Computed values

MACE-MPA-0 (machine-learned potential) run on hafnium titanate (I41md) finished: ΔE_mix vs. P42/mnm TiO2 and P42/mnm HfO2 = 23.70 meV atom⁻¹
HSE06 hybrid DFT run on Hf3SnSe2S6, neutral selenium vacancy defect (v_Se) in a sheet, periodic cell with 36 atoms finished: electron affinity χ = 5.22 eV
MACE-MPA-0 (machine-learned potential) run on RuCo3Si8 (Cmmm) finished: V/N = 13.5 Å³/atom
SevenNet-0 (machine-learned potential) run on CoCu (P63/mmc) finished: G_Hill = 50.58 GPa, Young's modulus (Voigt–Reuss–Hill average) = 136.3 GPa, C11 = 235.1 GPa, C12 = 135.3 GPa, C13 = 90.10 GPa, C33 = 241.5 GPa
PET-OMat-S (machine-learned potential) run on B2 nickel monoaluminide(110) slab (Pm-3m), 14.2 Å thick layer finished: surface energy = 1.57 J/m²
PW91 run on RbAuS(100) slab (Cmcm), 6.6 Å thick layer finished: ionization potential = 4.42 eV
revPBE+D3(BJ) run on Ca2Cl3Br (P-6m2), (11-20) surface, 7.1 Å film finished: calculated lowest direct bandgap = 4.342 eV
MACE-MPA-0 (machine-learned potential) run on hafnium digermanide (Cmcm), neutral germanium vacancy defect (v_Ge) (8-fold site), Ge-rich limit, 30-atom supercell finished: defect formation enthalpy ΔHf = 1.13 eV